Calculated properties

compound & space group & method & remark & incompressibility [GPa] \\
\hline
YCuMoWO8 & #1 & PET-OMat-S (machine-learned potential) & - & 85 \\
barium tin germanide BaSn2Ge & #121 & r2SCAN & - & 39 \\
barium gold nitride Ba2AuN & #160 & PBEsol & - & 42 \\
TaPtSe3Te & Cm & HSE06+D3(BJ) & - & 52 \\
TiMo7N8 & P-6m2 & PBEsol & - & 368 \\
Cs2NH5 & #8 & BLYP+D3(BJ) & doubtful: it relaxed to a cell whose proportions differ from the given one's by over 8% & 11 \\
RhPt5 intermetallic & #123 & PBEsol & - & 290 \\
BiSbOS2 & #36 & MACE-MPA-0 (machine-learned potential) & - & 24 \\
calcium zirconium oxide Ca2ZrO4 & #55 & MACE-MPA-0 (machine-learned potential) & - & 121 \\
YSc3Ni4 intermetallic & #166 & PBEsol & - & 99 \\
barium silver fluoride BaAg2F12 & #115 & PET-MAD-S 1.6+D3(BJ) (machine-learned potential) & - & 23 \\
gold difluoride (AuF2) & #64 & rVV10 & - & 44 \\
Pt2Co5Al7 & P2/m & SevenNet-l3i5 (machine-learned potential) & - & 193 \\
Si2Se & #11 & BEEF-vdW & - & 26 \\
TiMo2Al & F-43m & EAM (force field) & - & 137 \\
Ca3Pd2Sn3 intermetallic & #12 & PBEsol & - & 51 \\
yttrium nickel silicide Y6NiSi2 & #189 & r2SCAN & - & 65 \\
lithium barium arsenide Li2BaAs2 & #139 & r2SCAN & - & 41 \\
cesium lutetium telluride CsLuTe2 & #166 & PET-OMAD-S (machine-learned potential) & - & 28 \\
Nb3MoRu intermetallic & #63 & PBEsol & - & 234 \\
Ta4Os3Ru intermetallic & #5 & PET-MAD-S 1.6 (machine-learned potential) & - & 204 \\
calcium ruthenium carbide CaRuC & #129 & r2SCAN & doubtful & 61 \\
Ta3V3RhNi intermetallic & #146 & PBEsol & - & 225 \\
potassium magnesium tin telluride K2MgSnTe4 & #121 & PBEsol & - & 19 \\